* amorphous InGaZnO4 of low density (5.24 g/cm³), O atom (bonded to 1 Ga and 3 Zn; 3.86 Å from the defect) at interstitial H (charge -1; as H on metal; nearest metals Zn at 1.8 Å, In at 1.9 Å, Zn at 2.7 Å, Ga at 2.7 Å and In at 2.8 Å): LAK on r²SCAN geometries (remark: such values missed their lab check; a learned potential made the glass; usually not the lowest form at this charge; includes a lasting rearrangement of the glass) electric quadrupole coupling constant C_Q of the O-17 nucleus -2.80 MHz
* In-Ga-Zn oxide (amorphous, 2:1:1 metal atomic ratio), O atom (bonded to 2 In and 2 Ga; to 1 In and 2 Ga without the defect; 3.02 Å from the defect) at an O vacancy holding one H (charge -1; as H on metal; the missing O was bonded to 1 In, 1 Ga and 2 Zn; nearest metals In at 1.8 Å, Zn at 2.0 Å, Zn at 2.3 Å, Ga at 2.7 Å and Ga at 3.5 Å): r²SCAN (remark: such values missed their lab check; a learned potential made the glass; it may ionize in a larger cell; metals trap two of the electrons, and in HSE06 such forms are almost never as stable as charge +1) electric quadrupole coupling constant C_Q of the O-17 nucleus 3.50 MHz, electric field gradient asymmetry parameter 0.86
* amorphous In2O3, O atom (bonded to 4 In at 2.17 to 2.49 Å), defect-free, quenched sample 2: HSE06 on r²SCAN geometries (remark: such values missed their lab check; a learned potential made the glass) electric quadrupole coupling constant C_Q of the O-17 nucleus 1.64 MHz
* In-Ga-Zn oxide (amorphous, 3:1:1 metal atomic ratio), O atom (bonded to 3 In and 1 Ga at 1.95 to 2.18 Å), melt-quench model no. 3, without defects: HSE06 on r²SCAN geometries (remark: such values missed their lab check; a learned potential made the glass) electric quadrupole coupling constant C_Q of the O-17 nucleus 2.36 MHz
* amorphous In-Ga-Zn oxide (In:Ga:Zn = 4:2:3), O atom (bonded to 2 In, 1 Ga and 1 Zn; 3.63 Å from the defect) at interstitial H (charge +1; as a hydroxyl; nearest metals Ga at 2.4 Å, In at 2.7 Å, Ga at 2.8 Å, In at 2.8 Å and In at 2.8 Å): r²SCAN (remark: such values missed their lab check; a learned potential made the glass) electric quadrupole coupling constant C_Q of the O-17 nucleus 3.68 MHz, electric field gradient asymmetry parameter 0.66
* amorphous Ga-Zn oxide (Ga:Zn = 5:1), O atom (bonded to 3 Ga; 3.64 Å from the defect) at interstitial H (charge -1; as H on metal; nearest metals Ga at 1.7 Å, Ga at 2.0 Å, Ga at 2.5 Å, Zn at 2.9 Å and Ga at 3.1 Å): r²SCAN (remark: such values missed their lab check; a learned potential made the glass; usually not the lowest form at this charge) electric quadrupole coupling constant C_Q of the O-17 nucleus 4.56 MHz, electric field gradient asymmetry parameter 0.42
* amorphous Ga2O3 (a-Ga2O3), O atom (bonded to 3 Ga; 2.64 Å from the defect) at interstitial H (charge -1; as H on metal; nearest metals Ga at 1.6 Å, Ga at 2.3 Å, Ga at 2.6 Å, Ga at 2.7 Å and Ga at 3.1 Å): HSE06 on r²SCAN geometries (remark: such values missed their lab check; a learned potential made the glass; usually not the lowest form at this charge; includes a lasting rearrangement of the glass) electric quadrupole coupling constant C_Q of the O-17 nucleus 5.42 MHz
* In-Ga-Zn oxide (amorphous, 1:2:1 metal atomic ratio), O atom (bonded to 3 Ga; 2.62 Å from the defect) at interstitial H (charge +1; as a hydroxyl; nearest metals Ga at 2.4 Å, Ga at 2.4 Å, Zn at 2.4 Å, Ga at 2.7 Å and Zn at 2.8 Å): r²SCAN (remark: such values missed their lab check; a learned potential made the glass) electric quadrupole coupling constant C_Q of the O-17 nucleus 4.44 MHz, electric field gradient asymmetry parameter 0.58
* a-InGaO (In:Ga = 1:1), O atom (bonded to 3 Ga; 2.87 Å from the defect) at an O vacancy holding two H (charge +2; as one H on metal and a hydroxyl; the missing O was bonded to 2 In and 1 Ga; nearest metals Ga at 1.9 Å, In at 2.3 Å, In at 2.3 Å, Ga at 3.6 Å and In at 3.7 Å): HSE06 on r²SCAN geometries (remark: such values missed their lab check; a learned potential made the glass) electric quadrupole coupling constant C_Q of the O-17 nucleus 6.04 MHz
* a-InGaO (In:Ga = 3:1), O atom (bonded to 3 In and 1 Ga; 2.94 Å from the defect) at interstitial H (charge +1; as a hydroxyl; nearest metals In at 2.6 Å, In at 2.7 Å, In at 2.8 Å, In at 2.9 Å and In at 3.0 Å): LAK on r²SCAN geometries (remark: such values missed their lab check; a learned potential made the glass; includes a lasting rearrangement of the glass) electric quadrupole coupling constant C_Q of the O-17 nucleus 2.34 MHz
* In-Ga-Zn oxide (amorphous, 5:1:6 metal atomic ratio), O atom (bonded to 2 In and 1 Zn; 3.57 Å from the defect) at an O vacancy (charge 0; the missing O was bonded to 1 In, 1 Ga and 2 Zn; nearest metals Ga at 1.7 Å, In at 1.8 Å, Zn at 1.9 Å, Zn at 2.8 Å and Zn at 2.9 Å): r²SCAN (remark: such values missed their lab check; a learned potential made the glass) electric quadrupole coupling constant C_Q of the O-17 nucleus 4.86 MHz, electric field gradient asymmetry parameter 0.59
* amorphous In-Ga-Zn oxide (In:Ga:Zn = 5:1:3), O atom (bonded to 4 In; 2.73 Å from the defect) at interstitial H (charge -1; as a hydroxyl; nearest metals Zn at 2.4 Å, Ga at 2.5 Å, In at 2.6 Å, In at 2.7 Å and In at 2.8 Å): LAK on r²SCAN geometries (remark: such values missed their lab check; a learned potential made the glass; metals trap two of the electrons, and in HSE06 such forms are almost never as stable as charge +1) electric quadrupole coupling constant C_Q of the O-17 nucleus -2.17 MHz
* a-InZnO (In:Zn = 1:1), O atom (bonded to 2 In and 2 Zn; 3.83 Å from the defect) at interstitial H (charge -1; as H on metal; nearest metals Zn at 1.7 Å, In at 1.8 Å, In at 3.1 Å, Zn at 3.1 Å and In at 3.3 Å): HSE06 on r²SCAN geometries (remark: such values missed their lab check; a learned potential made the glass; usually not the lowest form at this charge; includes a lasting rearrangement of the glass) electric quadrupole coupling constant C_Q of the O-17 nucleus 2.73 MHz
* In-Ga-Zn oxide (amorphous, 2:1:2 metal atomic ratio), O atom (of a hydroxyl; neighbours Zn at 1.93 Å (which has 4 O), Zn at 2.07 Å (4 O), In at 2.43 Å (5 O); H at 0.979 Å; 0.98 Å from the defect) at interstitial H (charge +1; as a hydroxyl; nearest metals Zn at 2.4 Å, Zn at 2.5 Å, In at 2.8 Å, Ga at 3.0 Å and In at 3.1 Å): HSE06 on r²SCAN geometries (remark: such values missed their lab check; a learned potential made the glass; the sign means little, as η is near 1) electric quadrupole coupling constant C_Q of the O-17 nucleus -5.25 MHz, electric field gradient asymmetry parameter 0.91
* In-Ga-Zn oxide (amorphous, 3:1:2 metal atomic ratio), O atom (bonded to 3 In and 1 Ga at 2.11 to 2.26 Å), melt-quench model no. 2, without defects: HSE06 on r²SCAN geometries (remark: such values missed their lab check; a learned potential made the glass; the sign means little, as η is near 1) electric quadrupole coupling constant C_Q of the O-17 nucleus -2.65 MHz
* In-Ga-Zn oxide (amorphous, 1:3:2 metal atomic ratio), O atom (bonded to 2 In, 1 Ga and 1 Zn; 2.34 Å from the defect) at interstitial H (charge +1; as a hydroxyl; nearest metals Ga at 2.4 Å, Zn at 2.6 Å, In at 2.6 Å, Ga at 2.7 Å and Zn at 2.9 Å): r²SCAN (remark: such values missed their lab check; a learned potential made the glass; the sign means little, as η is near 1) electric quadrupole coupling constant C_Q of the O-17 nucleus -3.29 MHz, electric field gradient asymmetry parameter 0.96
* amorphous In-Ga-Zn oxide (In:Ga:Zn = 2:2:1), O atom (bonded to 2 In and 1 Ga at 1.84 to 2.13 Å), defect-free, quenched sample 7: LAK on r²SCAN geometries (remark: such values missed their lab check; a learned potential made the glass) electric quadrupole coupling constant C_Q of the O-17 nucleus 5.53 MHz
* In-Ga-Zn oxide (amorphous, 1:4:1 metal atomic ratio), O atom (bonded to 1 In and 2 Ga; 1.71 Å from the defect) at an O vacancy holding two H (charge +2; as one H on metal and a hydroxyl; the missing O was bonded to 3 Ga; nearest metals Ga at 1.8 Å, Ga at 2.4 Å, Ga at 2.8 Å, Ga at 2.9 Å and Ga at 3.1 Å): r²SCAN (remark: such values missed their lab check; a learned potential made the glass) electric quadrupole coupling constant C_Q of the O-17 nucleus -5.62 MHz, electric field gradient asymmetry parameter 0.65
* In-Ga-Zn oxide (amorphous, 1:1:2 metal atomic ratio), O atom (bonded to 2 In and 1 Ga; 2.99 Å from the defect) at an O vacancy holding one H (charge +1; as H on metal; the missing O was bonded to 1 In, 1 Ga and 2 Zn; nearest metals Zn at 1.6 Å, In at 2.0 Å, Ga at 2.5 Å, Zn at 3.1 Å and Zn at 3.3 Å): r²SCAN (remark: such values missed their lab check; a learned potential made the glass; includes a lasting rearrangement of the glass) electric quadrupole coupling constant C_Q of the O-17 nucleus 4.91 MHz, electric field gradient asymmetry parameter 0.54
* In-Ga-Zn oxide (amorphous, 4:1:1 metal atomic ratio), O atom (bonded to 3 In and 1 Zn; 2.89 Å from the defect) at interstitial H (charge -1; as H on metal; nearest metals In at 1.8 Å, In at 2.5 Å, In at 2.9 Å, Zn at 3.3 Å and Zn at 3.5 Å): HSE06 on r²SCAN geometries (remark: such values missed their lab check; a learned potential made the glass; usually not the lowest form at this charge; includes a lasting rearrangement of the glass) electric quadrupole coupling constant C_Q of the O-17 nucleus -2.74 MHz
* a-InZnO (In:Zn = 2:1), O atom (bonded to 4 In; 3.51 Å from the defect) at interstitial H (charge +1; as a hydroxyl; nearest metals Zn at 2.4 Å, Zn at 2.5 Å, In at 2.6 Å, In at 2.7 Å and In at 2.9 Å): r²SCAN (remark: such values missed their lab check; a learned potential made the glass) electric quadrupole coupling constant C_Q of the O-17 nucleus -2.18 MHz, electric field gradient asymmetry parameter 0.12